We ran r²SCAN on HSE06 geometries on the point defect Cr_Al in corundum (Al2O3) (charge 0, spin 3/2, about C3 symmetry, nucleus: O with 3 Al at 1.85 to 1.99 Å and 1 Cr at 1.99 Å, 1.99 Å from the atom with the most spin, mean of 3 alike) (remark: in a test radical the isotropic part was over 25% off the all-electron value) and found that its ¹⁷O hyperfine coupling (Axx + Ayy + Azz)/3 is -0.15 MHz and its electron–nuclear dipolar coupling constant T for ¹⁷O (A∥ = A_iso + 2T) is 0.99 MHz. We ran PBEsol on HSE06 geometries on the point defect Sc_Si in alpha-quartz SiO2 (P3_221) (charge 0, spin 1/2, about C1 symmetry, nucleus: O with 1 Si at 1.59 Å and 1 Sc at 1.91 Å, 2.94 Å from the atom with the most spin) (remark: HSE06, which gave the structure, may spread the hole too far) and found that its ¹⁷O hyperfine coupling (Axx + Ayy + Azz)/3 is -8.68 MHz, its electron–nuclear dipolar coupling constant T for ¹⁷O (A∥ = A_iso + 2T) is -20.9 MHz and its Voronoi atomic spin population ρ is 0.140 electrons.